Calculated properties

low-cristobalite SiO2(101) carrying 4.9 single (Q³) SiOH groups per 100 Å², reaction Si-O-H* + SiCl4 → Si-O-SiCl3* + HCl (next cycle's ligand exchange; following O-H* + SiCl4 → O-SiCl3* + HCl and then O-SiCl3* + H2O → O-SiCl2(OH)* + HCl and then O-SiCl2(OH)* + H2O → O-SiCl(OH)2* + HCl and then O-SiCl(OH)2* + H2O → O-Si(OH)3* + HCl; the grafted Si is bonded to one O of the surface), 1.63 nm² cell by transition-state theory on HSE06-D3(BJ)//r2SCAN+rVV10 with a CCSD(T) cluster correction (remark: r2SCAN+rVV10 missed its lab check on barriers; a higher saddle may lie on the way) -> log10 of the barrier-crossing rate in s⁻¹ per vacant site from the gas phase at 100 °C and 1 Torr -5.9, log10 of the barrier-crossing rate in s⁻¹ per vacant site from the gas phase at 200 °C and 1 Torr -4.5, log10 of the barrier-crossing rate in s⁻¹ per vacant site from the gas phase at 300 °C and 1 Torr -3.5, log10 of the barrier-crossing rate in s⁻¹ per vacant site from the gas phase at 400 °C and 1 Torr -2.8, log_10 k(100 °C) for barrier crossing by the adsorbed reactant (k in s⁻¹) -0.8, log_10 k(200 °C) for barrier crossing by the adsorbed reactant (k in s⁻¹) 1.8